compound & system & method & remark & result \\
\hline
borosilicate glass (Si₃₀B₈O₇₂ model, Si:B = 15:4) & reaction Si-O + HCl → Si-Cl + H-O of one molecule with one Si-O bond, at one 1.62 Å bond picked for a low transition state, with the attacked Si bonded to 4 O, and the leaving O to 1 B and 1 Si at an angle of 136° to the bond & r2SCAN on r2SCAN+rVV10 geometries & the same calculation in r2SCAN+rVV10 missed its lab check on reaction energies; the glass is a bond-switching model & reaction energy (from the free gas and the empty glass, negative if favourable) 0.30 eV \\
the reaction CH3CH2O* → CH3CHO* + H* on Pt(111) & - & r2SCAN+rVV10//rev-vdW-DF2 & not checked against measurements & reaction energy (each species adsorbed separately) -0.46 eV \\
amorphous Si₄₀O₇₀ (SiOₓ, x = 1.75) & reaction Si-O + H2 → Si-H + H-O of one molecule with one Si-O bond, at one 1.65 Å bond picked for a low transition state, with the attacked Si bonded to 2 O and 2 Si, and the leaving O to 2 Si at an angle of 146° to the bond & PBE0-D3(BJ) on r2SCAN+rVV10 geometries & the same calculation in r2SCAN+rVV10 missed its lab check on reaction energies; the glass is a bond-switching model & reaction energy (from the free gas and the empty glass, negative if favourable) 1.04 eV \\
As₂Se₃ in the amorphous state & reaction Se-Se + H2O → Se-OH + H-Se of one molecule with one Se-Se bond, at one 2.36 Å bond picked for a low product, with the attacked Se bonded to 1 Se and 1 As, and the leaving Se to 1 Se and 1 As at an angle of 108° to the bond & PBE0-D3(BJ) on r2SCAN+rVV10 geometries & the same calculation in r2SCAN+rVV10 missed its lab check on reaction energies; a learned potential made the glass & reaction energy (from the free gas and the empty glass, negative if favourable) 0.94 eV \\
reaction Mo(cyclo[CCHCHCHCHCH])(C6H6)* → Mo(C6H6)* + cyclo[CCHCHCHCHCH]* on Mo/Si-terminated tetragonal MoSi2(110) & - & r2SCAN+rVV10//rev-vdW-DF2 & this method puts whole depositions too far uphill & reaction energy (each species adsorbed separately) -0.02 eV \\
reaction Ni(EtCp)2* → Ni(cyclo[C(CHCH3)CHCHCHCH])(EtCp)* + H* on Al-terminated Ni2Al3(10-11) & - & r2SCAN+rVV10//rev-vdW-DF2 & this method puts whole depositions too far uphill & reaction energy (each species adsorbed separately) -2.64 eV \\
reaction Ni(tmeda)Cl2* → NiCl2* + tmeda* on Al-terminated NiAl(100) & tmeda: tetramethylethylenediamine & RPBE//rev-vdW-DF2 & this method puts whole depositions too far uphill; may be bound too weakly, as this method favours another spin & reaction energy (each species adsorbed separately) -0.03 eV \\
the reaction MoH2Cp2* + O* → MoH2(Cp)* + cyclo[CH(O)CHCHCHCH]* on Mo(110) & - & rev-vdW-DF2 & this method puts whole depositions too far uphill; an adsorbate's ring lies on the surface, and has nearly left its metal & reaction energy (each species adsorbed separately) 1.33 eV \\
reaction Hf(NH2)CpCl3* → Hf(HCl)Cp(NH)Cl2* on Hf/N-terminated HfN(100) & - & rev-vdW-DF2 & this method puts whole depositions too far uphill; an adsorbate's ring lies on the surface, and has nearly left its metal & reaction energy (each species adsorbed separately) 1.73 eV \\
InP (110) surface, otherwise clean & reaction Cl* + H* → HCl(g) (recombinative desorption) at two bonded surface atoms (In-Cl and P-H), 1.47 nm² cell & rev-vdW-DF2//r2SCAN+rVV10 & not checked against measurements & reaction energy (to the separated products) 1.36 eV; reaction energy (to the adsorbed products, before desorption) 1.08 eV; desorption energy of the gaseous product 0.28 eV \\
the reaction Si3H8* → SiH3SiH2* + SiH3* on Ni/Si-terminated NiSi(111) precovered with 8.6 CO per nm² & 1.16 nm² cell & rev-vdW-DF2 & not checked against measurements; the surface itself rearranges; the layer rearranges into a higher form than its reference, and a lower one may exist & reaction energy (each species adsorbed separately) 0.12 eV \\
dissociation of adsorbed CH₃OH into CH₂OH* and H* on Ir(211) bearing 1.6 hexafluoroacetylacetonate per nm² & 1.82 nm² cell, hfac: hexafluoroacetylacetonate & rev-vdW-DF2 & not checked against measurements & reaction energy (each species adsorbed separately) -0.49 eV \\
amorphous La2Hf2O7 & reaction La-O + NH3 → La-NH2 + H-O of one molecule with one La-O bond, at one 2.41 Å bond picked for a low transition state and for a low product, with the attacked La bonded to 6 O, and the leaving O to 1 Hf and 2 La at angles of 86° and 117° to the bond & rev-vdW-DF2 on r2SCAN+rVV10 geometries & the same calculation in r2SCAN+rVV10 missed its lab check on reaction energies; a learned potential made the glass; other bonds change too; the search is unsure in glasses with a metal; the energy may include a settling of the glass & reaction energy (from the free gas and the empty glass, negative if favourable) 0.09 eV \\
surface reaction CH₃CH₂I(ads) → C₂H₅(ads) + I(ads) on Rh(111) precovered with 1.9 ethylcyclopentadienyl groups per nm² & 1.57 nm² cell & RPBE//rev-vdW-DF2 & not checked against measurements & reaction energy (each species adsorbed separately) -1.22 eV \\
reaction Cu(C2H5)* → Cu* + C2H5* on Al/Cu-terminated θ-CuAl2(101) & - & r2SCAN+rVV10//rev-vdW-DF2 & this method puts whole depositions too far uphill & reaction energy (each species adsorbed separately) -0.23 eV \\
dissociation of adsorbed CH₃CH₂I into adsorbed CH₂CH₂I and H on I-precovered Ru(0001) (4.9 I atoms per nm²) & 1.02 nm² cell & RPBE//rev-vdW-DF2 & not checked against measurements; an adsorbed state may be short-lived & reaction energy (each species adsorbed separately) 1.12 eV \\
Si(100)-(2×1), with one H on each dimer atom & etch step (*Si)2(*SiH)SiF + HF(g) → (*Si)(*SiH)SiF2 + *SiH (HF breaking the Si-Si back bond; doped with P; P in place of a subsurface Si, two bonds from the site), 1.18 nm² cell & RPBE//r2SCAN+rVV10 & not checked against measurements; a state is metallic, and so sensitive to the k-mesh; for very heavy doping, and the dopant's effect is uncertain by about 0.1 eV & reaction energy (from the separated reactants to the product) -0.17 eV \\
hydroxylated (0001) slab of hexagonal La₂O₃ bearing 10.0 OH per square nanometer of surface & reaction OH* + aniline → NHPh* + H2O (surface group's replacement), 1.20 nm² cell & r2SCAN+rVV10 & not checked against measurements; the product isn't quite the equation's & reaction energy (from the separated reactants to the separated products) 0.65 eV; reaction energy (from the separated reactants to the adsorbed products, before desorption) -0.22 eV; desorption energy of the gaseous product 0.87 eV \\
dissociation of adsorbed Al(CH₃)₃ into adsorbed Al(CH₃)₂ and CH₃ on the Al-terminated Al₃Ta(110) surface precovered with 17.2 aluminum atoms per nm² & 1.4 nm² cell & optB88-vdW//rev-vdW-DF2 & this method puts whole depositions too far uphill; the surface itself rearranges & reaction energy (each species adsorbed separately) -0.05 eV \\
CH₃C* → CH₃* + C* on Si/Ti-terminated Ti₅Si₃(0001) & - & optB88-vdW//rev-vdW-DF2 & not checked against measurements; the program warned about an electronic state; an adsorbed atom has sunk below the surface & reaction energy (each species adsorbed separately) -2.82 eV \\
bond cleavage in Ta(CH₃O)₄(NH)* yielding Ta(CH₃O)₄N* + H* on ε-TaN(101̄1) terminated by N atoms & - & r2SCAN+rVV10//rev-vdW-DF2 & this method puts whole depositions too far uphill & reaction energy (each species adsorbed separately) -0.88 eV \\
the reaction Si3H8* → SiH3SiHSiH3* + H* on Si-terminated NiSi2(111) precovered with 8.7 Cl per nm² & 1.15 nm² cell & optB88-vdW//rev-vdW-DF2 & not checked against measurements; the surface itself rearranges & reaction energy (each species adsorbed separately) 0.84 eV \\
clean InN(0001) 2x2, In adatom model & reaction NH3(g) → NH2* + H* (dissociative adsorption; NH2 goes to the In rest atom and H to the In adatom) at an adatom and the nearest rest atom (bare In and bare In), 1.30 nm² cell & rev-vdW-DF2//r2SCAN+rVV10 & not checked against measurements; its electronic state is in doubt; the path was followed in a higher electronic state & reaction energy (from the separated reactants to the product) -1.22 eV \\
the reaction SiF* + H* → HF* + Si* on Si-terminated HfSi(210) (axes b < c < a) & - & r2SCAN+rVV10//rev-vdW-DF2 & not checked against measurements & reaction energy (each species adsorbed separately) 0.64 eV \\